Computed values

r2SCAN predicts that the (Al(Ga) + v(N)) complex in wurtzite GaN (spin magnetic moments of 1 and 0 μB in charge states +2 and +1, respectively) (remark: one charge is never the lowest (negative U); the pair isn't bound at some charges; one charge would lose its carrier to a band; such values missed their lab check) has an effective phonon energy (charge +2, along the +2/+1 configuration coordinate) of 22 meV, a relaxation energy (charge +1, from the geometry of charge +2) of 0.88 eV, a Huang Rhys factor (charge +1, from the geometry of charge +2) of 30, an effective phonon energy (charge +1, along the +2/+1 configuration coordinate) of 26 meV and an emission width at 0 K (electron capture at charge +2) of 0.42 eV.

r2SCAN predicts that an O atom (neighbours Ga at 1.85 Å (which has 4 O), Ga at 1.90 Å (3 O), In at 2.16 Å (5 O); 2.93 Å from the defect) at an O vacancy (charge 0; the missing O was bonded to 1 In, 1 Ga and 1 Zn; nearest metals Ga at 1.6 Å, Zn at 1.6 Å, In at 1.9 Å, Ga at 3.5 Å and Ga at 3.6 Å) in amorphous InGaZnO₄ generated with a cooling rate of 3 K/ps (remark: not checked against measurements; a learned potential made the glass; with the core hole its sign may differ) has an initial-state O 1s binding-energy shift (relative to its element's mean in the defect-free film) of 0.32 eV and an initial-state O 1s binding-energy shift (relative to the same atom without the defect) of -0.18 eV.

PBEsol at r2SCAN's lattice gives the (C(Al) + Y(Al)) complex in sapphire (Al₂O₃) (charge +2, C1 symmetry, local vibrational mode: the 3rd highest of 3, mostly of atoms other than the defect's C) (remark: its lab check passed, but had no case like this) a harmonic wavenumber of 1044 cm-1.

PBEsol gives the band of the symmetric N-H stretch of NH2 bonded to Hf (one mode per cell) at the reacting site after the step O-HfI3* + NH3 → O-HfI2(NH2)* + HI (earlier: HfI4 binds at O-H and loses I as HI) on α-cristobalite SiO2(101) with 4.9 single silanols per nm² (1.6 nm² cell) (remark: another conformer than in r2SCAN+rVV10; the product may have lower forms) a mean length of the stretching bonds of 1.025 Å.

r2SCAN gives a Ga atom (bonded to 5 O; to 6 O without the defect; 2.82 Å from the defect) at an O vacancy with one H 2.3 Å away (charge -1; as H on metal; the missing O was bonded to 2 In and 2 Ga; the metals nearest to the vacant site are In at 1.8 Å, Ga at 2.2 Å, In at 2.4 Å, Ga at 2.4 Å and In at 2.8 Å) in In-Ga-Zn oxide (amorphous, 3:2:1 metal atomic ratio) (remark: not checked against measurements; a learned potential made the glass; metals trap two of the electrons, and in HSE06 such forms are almost never as stable as charge +1; without the cell's charged background, about 0.2 eV higher per unit of positive charge; with the core hole its sign may differ) an initial-state Ga 1s binding-energy shift (relative to its element's mean in the defect-free film) of 0.35 eV and an initial-state Ga 1s binding-energy shift (relative to the same atom without the defect) of 0.62 eV.

RPBE gives grain-boundary diffusion of interstitial H along the Σ3 (112)[1-10] STGB of CsCl-type RuAl (remark: not checked against measurements) a segregation energy from the same defect in bulk RuAl (negative if bound) of -0.30 eV.

PBEsol on r2SCAN+rVV10 geometries gives a free-standing (011) film of 8 cation layers cut from polar orthorhombic (Pca21) ZrO2 (polar axis c, at -1.5% biaxial strain, with 1 × (OH⁻ added on the positive face and H⁺ added on the negative face) per 37 Å² cell) (remark: not checked against measurements; the bare film is only metastable) an energy change from the bare film (per pair of charges put on the faces, taking up H2O, negative if favorable) of -3.269 eV.

r2SCAN+rVV10//rev-vdW-DF2 gives *CCF₃ → *CCF₂ + *F over Rh(100) (remark: the same calculation in rev-vdW-DF2 missed its lab check) an activation barrier from the adsorbed reactant of 1.03 eV.

harmonic transition-state theory on rev-vdW-DF2 gives bond cleavage in SiH₃Cl* forming SiH₃* + Cl* on Si-terminated tetragonal WSi₂(112) after preadsorption of 8.0 Cl atoms nm⁻² (slab cell with a surface area of 1.24 nm²) (remark: this method missed its lab check on clean surfaces' barriers; the layer has a lower arrangement that the search missed; the surface itself rearranges; may include a further rebuilding of the surface) a log10 of the reaction probability per collision from the gas (300 °C, if the layer doesn't block it) of -20.2.

PBEsol ΔSCF on r2SCAN+rVV10 geometries gives an O atom (in C3H7O; bonded to C, and to Si of the surface) of reacted acetone (turned into C3H7O (with H from the slab, on Si)) on H–Si(111) (one Si–H bond per top-layer atom) (0.87 nm⁻² coverage) (remark: other products may be lower) a core-level O 1s binding energy (from the vacuum level of the adsorbate-free surface, calibrated to one measured line) of 536.17 eV.

r2SCAN ΔSCF gives an O atom (neighbours Ga at 1.82 Å (which has 4 O), Ga at 1.95 Å (4 O), Zn at 1.99 Å (4 O)) in amorphous GaZnO_x (Ga/Zn = 5/1) (defect-free quenched configuration #6) (remark: not checked against measurements; a learned potential made the glass) a core-level O 1s binding-energy shift (relative to its element's mean in the defect-free film) of -0.12 eV.

TASK predicts that an In vacancy near the Al₂O₃/As-terminated In₀.₅Ga₀.₅As(001) interface (In₀.₅Ga₀.₅As side of interface 2, 2.3 Å in, lower (001) face of In₀.₅Ga₀.₅As with As termination against Al₂O₃, 4 As first neighbours) (remark: one site in one model; a metastable level in HSE06; the defect moves or rebonds away from this site; includes a wider rearrangement of the stack; the same calculation in HSE06 missed its lab check) has a transition level above valence band of In0.5Ga0.5As (-1/-2) of 0.21 eV.